Computed values

crystal  space group  case  theory  V/N [Å3/atom]
Ca4Sn3O10  I4/mmm  -  MACE-MPA-0 (machine-learned potential)  14
ZrTaSi  I4/mmm  -  r²SCAN  18
TaNb3B4  Pm-3m  +1.6% axial strain in the [110] direction  r²SCAN  12
TiTaCu5Pt  Pmm2  -  PET-MAD-S 1.6 (machine-learned potential)  14